Computed values

At the one-shot HSE06 on r2SCAN+rVV10 orbitals and geometries level, an unsupported (101) nanosheet comprising 5 cationic layers of t-HfO2 (P42/nmc) (indices referred to a 3.6 × 3.6 × 5.2 Å cell, in-plane lattice parameters optimized, as-cut areas used, clean surfaces) (remark: not checked against measurements; the film left that phase as it relaxed, and what it became depends on the search; the k-mesh can miss a band edge) shows an ionisation energy (mean of both faces) of 7.92 eV, an electron affinity averaged over both surfaces of 1.90 eV and a calculated band gap Eg (counting any surface states) of 6.0 eV. At the one-shot HSE06 on r2SCAN+rVV10 orbitals and geometries level, an unsupported (001) nanosheet comprising 6 cationic layers of t-Hf0.5Zr0.5O2 (P42/nmc) (indices in the a, b, c = 3.6, 3.6, 5.2 Å setting, Hf/Zr alternating plane by plane, after adsorption of 2 NH3 per side per 26 Å² cell) (remark: not checked against measurements; it may have no barrier to the lower form; sensitive to the arrangement of H; only metastable; the k-mesh can miss a band edge) shows an ionisation energy (mean of both faces) of 5.14 eV.